r²SCAN with HSE06 band edges gives a vacancy on the Sr sublattice in SrCa₅S₆ [C2/m, No. 12] an unpaired-electron count n_unp at a net charge of +2 of 0.00, an unpaired-electron count n_unp at a net charge of -1 of 1 and an unpaired-electron count n_unp at a net charge of -2 of 0.00. r²SCAN with HSE06 band edges gives Si substituting for P in zinc-blende AlP an unpaired-electron count n_unp at a net charge of +1 of 0.00, an unpaired-electron count n_unp at a net charge of 0 of 1 and an unpaired-electron count n_unp at a net charge of -1 of 0.00. r²SCAN with HSE06 band edges gives interstitial O in γ-Y2Si2O7 [P21/c] an unpaired-electron count n_unp at a net charge of +2 of 2, an unpaired-electron count n_unp at a net charge of +1 of 1, an unpaired-electron count n_unp at a net charge of 0 of 0.00 and an unpaired-electron count n_unp at a net charge of -2 of 0.00. r²SCAN+rVV10 with HSE06 band edges gives a vacancy on the Zn sublattice in AgZnInSe₃ [Cm, No. 8] (remark: further charges may be stable) an unpaired-electron count n_unp at a net charge of -1 of 1 and an unpaired-electron count n_unp at a net charge of -2 of 0.00. r²SCAN with HSE06 band edges predicts that a vacancy on the Hg sublattice in ordered Mg₀.₅Hg₀.₅O [R-3m, No. 166] has an unpaired-electron count n_unp at a net charge of +2 of 2, an unpaired-electron count n_unp at a net charge of +1 of 1, an unpaired-electron count n_unp at a net charge of 0 of 0.00, an unpaired-electron count n_unp at a net charge of -1 of 1 and an unpaired-electron count n_unp at a net charge of -2 of 0.00. r²SCAN with HSE06 band edges predicts that Si on P's site in Li3P7 [P212121] (site 4a at 0.03 0.94 0.57) (remark: further charges may be stable) has an unpaired-electron count n_unp at a net charge of 0 of 1 and an unpaired-electron count n_unp at a net charge of -1 of 0.00. r²SCAN+rVV10 with HSE06 band edges gives a vacancy on the Au sublattice in RbAuSe [Cmcm, No. 63] an unpaired-electron count n_unp at a net charge of +1 of 0.00, an unpaired-electron count n_unp at a net charge of 0 of 1 and an unpaired-electron count n_unp at a net charge of -1 of 0.00. r²SCAN+rVV10 with HSE06 band edges gives a vacancy on the I sublattice in Sr₄BiI₅ [C2/m, No. 12] (atomic position 4i: 0.33, 0, 0.65) an unpaired-electron count n_unp at a net charge of +1 of 0.00 and an unpaired-electron count n_unp at a net charge of 0 of 1. r²SCAN+rVV10 with HSE06 band edges predicts that N substituting for S in Ag₂GeTeS₂ [Imm2, No. 44] has an unpaired-electron count n_unp at a net charge of 0 of 1 and an unpaired-electron count n_unp at a net charge of -1 of 0.00. r²SCAN with HSE06 band edges gives F on O's site in La2Ta3O8S2 [Pnnm] (site 8h at 0.21 0.72 0.25) (remark: further charges may be stable) an unpaired-electron count n_unp at a net charge of +1 of 0.00 and an unpaired-electron count n_unp at a net charge of 0 of 1. r²SCAN+rVV10 with HSE06 band edges predicts that F substituting for Se in ordered Mg₀.₅Zn₀.₅Se [Pmn2₁, No. 31] (site at 0 0.87 0.24, multiplicity 2, Wyckoff letter a) has an unpaired-electron count n_unp at a net charge of +1 of 0.00, an unpaired-electron count n_unp at a net charge of 0 of 1 and an unpaired-electron count n_unp at a net charge of -1 of 0.00. r²SCAN+rVV10 with HSE06 band edges gives As on S's site in Se2S [C2] an unpaired-electron count n_unp at a net charge of 0 of 1 and an unpaired-electron count n_unp at a net charge of -1 of 0.00. r²SCAN+rVV10 with HSE06 band edges gives a vacancy on the Se sublattice in 2H epsilon-GaSe (Wyckoff site 2g, x = 0, y = 0, z = 0.35) an unpaired-electron count n_unp at a net charge of 0 of 0.00, an unpaired-electron count n_unp at a net charge of -1 of 1 and an unpaired-electron count n_unp at a net charge of -2 of 0.00. r²SCAN with HSE06 band edges predicts that F on O's site in Y2Mo4O15 [P21/c] (site 4e at 0.28 0.65 0.08) has an unpaired-electron count n_unp at a net charge of +1 of 0.00 and an unpaired-electron count n_unp at a net charge of 0 of 1. r²SCAN with HSE06 band edges gives a native O interstitial in CuNb₁₃O₃₃ [C2/m, No. 12] (remark: further charges may be stable; By its imaginary polar vibration the perfect crystal would distort at 0 K, and these numbers are for the undistorted form) an unpaired-electron count n_unp at a net charge of 0 of 0.00, an unpaired-electron count n_unp at a net charge of -1 of 1 and an unpaired-electron count n_unp at a net charge of -2 of 0.00. r²SCAN with HSE06 band edges predicts that a vacancy on the Ti sublattice in SrCaTi₂O₆ [Pmc2₁, No. 26] has an unpaired-electron count n_unp at a net charge of +2 of 0.00, an unpaired-electron count n_unp at a net charge of +1 of 1, an unpaired-electron count n_unp at a net charge of 0 of 0.00 and an unpaired-electron count n_unp at a net charge of -4 of 0.00.